First-principles data

Within GGA-PBEsol, the TaFeGe (210) surface (Pnma) (spin polarization neglected) is found to have a work function of 4.7 eV.
NbP (P6̄m2) was studied in r²SCAN, where its tensile strain at the peak stress equals 24 % and its ideal tensile strength along c equals 47.5 GPa.